DFT results

When cubic perovskite SrSnO₃ is calculated with r2SCAN meta-GGA, the formation energy is -2.45 eV/atom.
When ScBe (space group Pm3̄m) is calculated with r2SCAN meta-GGA, the formation energy is -0.06 eV/atom.
We ran r2SCAN+rVV10 on GdCu₂ (space group Imma) and found that its formation energy is -0.20 eV/atom.
When SrAgP (space group P6₃/mmc) is calculated with r2SCAN meta-GGA, the formation energy is -0.89 eV/atom.
When LiBO₂ (space group R3̄m) is calculated with HSE06 hybrid DFT, the formation energy is -2.21 eV/atom. In the lab, LiBO2 (P21/c) shows a formation enthalpy of -246.7 kcal/mol (298 K).
When La₂GeICl (space group R3m) is calculated with r2SCAN+D4, the formation energy is -1.75 eV/atom.
When AgFe(SO₄)₂ (space group C2/m) is calculated with r2SCAN+U, the formation energy is -1.45 eV/atom.
When MnCoNiSb (space group F4̄3m) is calculated with GGA-PBE, the formation energy is -0.02 eV/atom.
When CaHf₂SnO₆ (space group Pmn2₁) is calculated with GGA-PBE, the formation energy is -2.89 eV/atom.
We ran r2SCAN+U on TiVF₆ (space group P1̄) and found that its formation energy is -3.45 eV/atom.
When fcc Pr is calculated with r2SCAN meta-GGA, the formation energy is 0.01 eV/atom.
When BeThO₃ (space group R3̄c) is calculated with r2SCAN meta-GGA, the formation energy is -3.49 eV/atom.
We ran r2SCAN meta-GGA on Rb3NaMgTeO6 (space group C2) and found that its formation energy is -1.75 eV/atom.
We ran r2SCAN+U on CoAu₂CrO₄ (space group P3̄m1) and found that its formation energy is -1.21 eV/atom.
We ran r2SCAN meta-GGA on rock-salt AgCl (space group Fm-3m) and found that its formation energy is -0.64 eV/atom. As measured, it has a formation enthalpy of -127 kJ/mol (cubic, 298 K).
We ran r2SCAN meta-GGA on CsNa3Se2 (space group R-3m) and found that its formation energy is -1.22 eV/atom.